At the r2SCAN, from the elastic constants level, Rb2OsO4 in P-62m shows a longitudinal elastic wave velocity of the polycrystalline aggregate of 3.81 km/s, a polycrystalline transverse sound velocity of 2.09 km/s and a θ_D from the elastic constants C_ij of 246 K.
According to PBEsol, from the elastic constants, Li2AuBi in F-43m has a longitudinal elastic wave velocity of the polycrystalline aggregate of 2.86 km/s, a polycrystalline transverse sound velocity of 1.28 km/s and a θ_D from the elastic constants C_ij of 151 K.